Q: What does r2SCAN+rVV10 give for a film of Ge(110) [Fd-3m] on SrNb2O6(010) [P21/c]?
A: The ideal work of separation is 0.87 J/m², the closest atomic contact across the interface is 1.92 Å and the interface dipole is 1.13 eV.

Task: estimate the r2SCAN with HSE06 band edges result for crystalline TaWC2 on amorphous ZrO2 with 7 O/nm² between them (remark: a learned potential made the glass; doubtful).
Answer: p-SBH 3.844 eV

Q: What does r2SCAN+rVV10 give for a film of Nb3S4(11-20) [P63/m] on MnTe(10-10) [P63/mmc]?
A: The closest atomic contact across the interface is 2.43 Å and the interface dipole is -0.05 eV.

Task: estimate the r2SCAN with HSE06 band edges result for a TiS contact on ZnO(10-10) (remark: this method failed its lab check).
Answer: n-SBH -0.22 eV and p-SBH 2.72 eV

Q: What does r2SCAN+rVV10 give for 1L MoTe2 on a ZrSiTe electrode?
A: The work per unit area to rigidly separate the interface is 0.292 J/m², the out-of-plane spacing between the 2D layer and the electrode is 3.744 Å, the contact work function is 4.914 eV and the vacuum level shift on adding the 2D layer is -0.039 eV.

Task: estimate the r2SCAN+rVV10 with HSE06 band edges result for 1L h-BN on a Pb(111) electrode.
Answer: n-SBH 2.396 eV and p-SBH 3.225 eV

Task: estimate the r2SCAN result for PdSb2 on AlGaAs2(001).
Answer: areal energy density of the interface 1.01 J/m²

Task: estimate the r2SCAN with hybrid band edges result for an amorphous Ba0.6Ti0.4O1.4/4H-SiC stack (remark: a learned potential made the glass).
Answer: valence band discontinuity (barrier for holes from 4H-SiC into Ba0.6Ti0.4O1.4) 2.13 eV